| Formula | Symmetry | Case | Method | Volume in PBEsol [Å³ per atom] | Formation energy in PBEsol [eV per atom] |
|---|---|---|---|---|---|
| NiTa | P4/nmm | compare: mixture | PBEsol | 14.07 | -0.259 |
| YIrAl2 | Cmcm | compare: mixture | PBEsol | 18.60 | -0.836 |